DFT-r2SCAN gives Zr₁₂Ni₁₃Si₁₁(101) surface (Pm, No. 6) (no spin) a surface energy γ of 2.03 J/m^2.

r²SCAN+U gives Ni₂O₃ (C2/m, No. 12) a calculated bandgap of 0.90 eV.

r²SCAN+rVV10 gives Sc2O2Te (I4/mmm) a total magnetic moment per atom of 0.00 μB per atom.

DFT-r2SCAN predicts that BaRuIrAs₂(001) surface (I-4m2, No. 119) has a WF of 1.59 eV.

band alignment in G0W0 (on r²SCAN's bands) gives Al₄B₆O₁₅(11-20) surface (R3, No. 146) (remark: from the mean of two faces 0.8 eV apart; a learned potential puts a cut that couldn't be used 0.29 J/m² lower) a G₀W₀ ionization energy (IE) of the lowest-energy facet of 10.60 eV and an E_vac − E_CBM (G0W0, most stable face) of 1.18 eV.

DFT-r2SCAN predicts that Hf₂W₃Re(11-23) surface (R-3m, No. 166) has a WF of 4.10 eV.

DFT-r2SCAN predicts that BaLaPd₄Ge₂Si₂ (P4/mmm, No. 123) has a total magnetic moment per atom of 0.00 μB per atom.

r²SCAN+rVV10 gives K₅As₄ (P-1, No. 2) a shear modulus μ of 6 GPa and an E-modulus of 15 GPa.